Computed values

| Crystal | Space group | Theory | Mean atomic volume [Å³/atom] |
|---|---|---|---|
| Ba2CoAl | R3m, #160 | DFT (LDA) | 32.2 |